Q: What does RPBE ΔSCF on r²SCAN+rVV10 geometries give for a surface Ta atom (bonded to 2 H and 10 Ta, and to Si of the adsorbate; 0.1 Å above the adsorbate-free surface's top heavy atom) beside the adsorbed product of the step SiH3* → SiH2* + H* (earlier: SiH4 dissociates at its bond to H) on clean Ta(110) surface (surface concentration Γ = 0.81 nm⁻²) (remark: its lab check passed, but had no case like this; the product may have lower forms)?
A: The Ta 4f7/2 binding energy (referenced to the Fermi level, calibrated to one measured line) is 22.31 eV and the Ta 4f7/2 core-level shift with respect to the substrate line is 0.75 eV.

Task: estimate the RPBE ΔSCF on r²SCAN+rVV10 geometries result for a surface Ta atom (bonded to 3 N, and to Ru of the adsorbate; level with the adsorbate-free surface's top heavy atom; one of 3 alike) beside reacted RuO4 (split into Ru (on Ta) and 4 × O (on Ta)) on bare θ-TaN(0001), ending in Ta (surface concentration Γ = 1.12 nm⁻²) (remark: its lab check passed, but had no case like this; the surface is metastable, as it has a lower form; its calibration, in a metal, may not carry over; other products may be lower).
Answer: Ta 4f7/2 binding energy (referenced to the Fermi level, calibrated to one measured line) 22.77 eV

Task: estimate the HSE06 ΔSCF on r²SCAN+rVV10 geometries result for a Ta atom (bonded to 5 N, and to O of the surface) of intact adsorbed Ta(NMe2)5 on hydroxylated monoclinic ZrO₂(-111) surface (4.5 bridging OH/nm²) (surface concentration Γ = 0.75 nm⁻²) (remark: its lab check passed, but had no case like this; its calibration, in a metal, may not carry over; at best metastable, as a reacted form is lower; a bond of the surface opens; less sure for a transition metal in a compound).
Answer: BE(Ta 4f7/2) relative to E_vac of the surface prior to adsorption (single-line experimental calibration) 28.53 eV

Q: What does r²SCAN ΔSCF on r²SCAN+rVV10 geometries give for a Ta atom (in Cl4Ta; bonded to 4 Cl, and to 2 N of the surface) of reacted TaCl5 (split into Cl4Ta (on Al and N) and Cl (on Al)) on bare AlN(10-10) (coverage 1.08 per nm²) (remark: its lab check passed, but had no case like this; its calibration, in a metal, may not carry over; other products may be lower; less sure for a transition metal in a compound)?
A: The BE(Ta 4f7/2) relative to E_vac of the surface prior to adsorption (single-line experimental calibration) is 30.83 eV.

Task: estimate the r²SCAN ΔSCF on r²SCAN+rVV10 geometries result for a Ta atom (in C8H24N4Ta; bonded to 4 N, and to 2 O of the surface) of the adsorbed product of the step O-H* + Ta(NMe2)5 → O-Ta(NMe2)4* + HNMe2 on am-Ta₂O₅ with a surface OH concentration of 4.7 per nm² (surface concentration Γ = 0.79 nm⁻²) (remark: its lab check passed, but had no case like this; one small patch, and a learned potential made the glass; the surface is metastable, as it has a lower form; its calibration, in a metal, may not carry over; the product may have lower forms; less sure for a transition metal in a compound).
Answer: BE(Ta 4f7/2) relative to E_vac of the surface prior to adsorption (single-line experimental calibration) 29.37 eV

Task: estimate the PBEsol ΔSCF on r²SCAN+rVV10 geometries result for a Ta atom (in C8H24N4Ta; bonded to 4 N, and to O of the surface) of the adsorbed product of the step O-H* + Ta(NMe2)5 → O-Ta(NMe2)4* + HNMe2 on Ge(100)-(2×1), with one OH and one H on each dimer, and every OH on the same side of the row (coverage 0.78 per nm²) (remark: its lab check passed, but had no case like this; its calibration, in a metal, may not carry over; the product may have lower forms; less sure for a transition metal in a compound).
Answer: BE(Ta 4f7/2) relative to E_vac of the surface prior to adsorption (single-line experimental calibration) 28.67 eV

Task: estimate the HSE06 ΔSCF on r²SCAN+rVV10 geometries result for a Ta atom (in Cl3H2NTa; bonded to N and 3 Cl, and to 2 O of the surface) of the adsorbed product of the step O-TaCl4* + NH3 → O-TaCl3(NH2)* + HCl (earlier: TaCl5 binds at O-H and loses Cl as HCl) on (101)-oriented α-cristobalite SiO₂ with a single-silanol surface concentration of 4.9 × 10¹⁴ cm⁻² (surface concentration Γ = 0.61 nm⁻²) (remark: its lab check passed, but had no case like this; its calibration, in a metal, may not carry over; the product may have lower forms; less sure for a transition metal in a compound).
Answer: BE(Ta 4f7/2) relative to E_vac of the surface prior to adsorption (single-line experimental calibration) 32.74 eV

Q: What does HSE06 ΔSCF on r²SCAN+rVV10 geometries give for a Ta atom (bonded to 5 N) of intact adsorbed Ta(NMe2)5 on fluorinated monoclinic HfO₂(-111) surface (18.3 F/nm²) (surface concentration Γ = 0.76 nm⁻²) (remark: its lab check passed, but had no case like this; the surface is metastable, as it has a lower form; its calibration, in a metal, may not carry over; a bond of the surface opens; less sure for a transition metal in a compound)?
A: The BE(Ta 4f7/2) relative to E_vac of the surface prior to adsorption (single-line experimental calibration) is 32.90 eV.